Simulation summary

Calculations on Ca on Al's site next to Ge on Al's site in wurtzite AlN (space group P63mc) (charge -1, spin 1/2, about C1 symmetry, nucleus: Al with 4 N at 1.88 to 1.90 Å, 5.15 Å from the atom with the most spin) with PBEsol on HSE06 geometries (remark: this charge is never the stable one) yield a ²⁷Al CQ of 1.76 MHz and a net unpaired spin inside the atomic Voronoi polyhedron of 0.004 electrons.
With DD-PBE0 on HSE06 geometries, we obtain for a Ca_Al center in corundum (alumina) (charge +2, spin 3/2, about C3 symmetry, nucleus: Al with 6 O at 1.85 to 1.97 Å, 1.88 Å from the atom with the most spin, mean of 3 alike) (remark: the ground state is unsure) a ²⁷Al CQ of -1.18 MHz and a net unpaired spin inside the atomic Voronoi polyhedron of -0.004 electrons.